First-principles data

* (101) face of α-cristobalite (SiO2) bearing 4.9 single silanols (≡Si–OH) per square nanometre, reaction O-H* + Ti(C5Me5)(OMe)3 → O-Ti(OMe)3* + C5Me5H (first ligand exchange), 1.63 nm² cell: transition-state theory on rev-vdW-DF2//r²SCAN+rVV10 (remark: r2SCAN+rVV10 missed its lab check on barriers) decadic logarithm of the unimolecular rate constant (s⁻¹) for reaction of the adsorbed complex at 100 °C -1.5, decadic logarithm of the unimolecular rate constant (s⁻¹) for reaction of the adsorbed complex at 200 °C 1.5, decadic logarithm of the unimolecular rate constant (s⁻¹) for reaction of the adsorbed complex at 300 °C 3.5, decadic logarithm of the unimolecular rate constant (s⁻¹) for reaction of the adsorbed complex at 400 °C 4.9